An O atom (in a molecule with no bond to the surface; bonded to H and C; accepting 2 H bonds from O, donating an H bond to O) of intact adsorbed BuOH on α-cristobalite SiO$_{2}$(101) with 4.9 Q³ silanols/nm² (θ = 0.61 nm⁻²) was studied in HSE06 ΔSCF on r2SCAN+rVV10 geometries (remark: its lab check passed, but had no case like this), where its O 1s core ionization energy (relative to the vacuum level of the surface with no adsorbate, calibrated using one experimental peak) equals 538.76 eV and its O 1s binding energy shift relative to the substrate peak equals 0.81 eV.
Within PBEsol ΔSCF on r2SCAN+rVV10 geometries, a surface O atom (bonded to H, and to Si of the adsorbate; donating an H bond to O; 0.9 Å below the adsorbate-free surface's top heavy atom) beside reacted SiCl2 (turned into Cl2HOSi (with OH from the slab, on Al)) on amorphous Al2O3 with 7.2 OH per nm² (coverage 0.90 per nm²) (remark: its lab check passed, but had no case like this; one small patch, and a learned potential made the glass; the surface is metastable, as it has a lower form; other products may be lower) is found to have an O 1s core ionization energy (relative to the vacuum level of the surface with no adsorbate, calibrated using one experimental peak) of 536.93 eV and an O 1s binding energy shift relative to the substrate peak of 0.89 eV.
Within PBEsol ΔSCF on r2SCAN+rVV10 geometries, a surface O atom (bonded to 2 Hf, and to Mo of the adsorbate; 0.1 Å above the adsorbate-free surface's top heavy atom) beside intact adsorbed MoO2Cl2 on clean m-HfO$_{2}$(001) (θ = 0.95 nm⁻²) (remark: its lab check passed, but had no case like this; the surface is metastable, as it has a lower form; partly dissociated, with a bond stretched by over 18%; at best metastable, as a reacted form is lower; a bond of the surface opens) is found to have an O 1s core ionization energy (relative to the vacuum level of the surface with no adsorbate, calibrated using one experimental peak) of 536.05 eV and an O 1s binding energy shift relative to the substrate peak of -0.14 eV.
Within r2SCAN ΔSCF on r2SCAN+rVV10 geometries, a surface O atom (bonded to Zn and Ga, and to Si of the adsorbate; 0.4 Å below the adsorbate-free surface's top heavy atom) beside reacted SiH(NMe2)3 (split into C6H18N3Si (on O) and H (on Ga)) on am-InGaZnO$_{4}$ with a surface OH concentration of 6.9 per nm² (θ = 0.86 nm⁻²) (remark: its lab check passed, but had no case like this; one small patch, and a learned potential made the glass; the surface is metastable, as it has a lower form; other products may be lower) is found to have an O 1s core ionization energy (relative to the vacuum level of the surface with no adsorbate, calibrated using one experimental peak) of 536.02 eV, an O 1s binding energy shift relative to the substrate peak of 1.47 eV, an initial-state contribution to the substrate-referenced oxygen 1s binding-energy shift of 0.70 eV and an O 1s core-level shift from the substrate line (final-state part only) of 0.77 eV.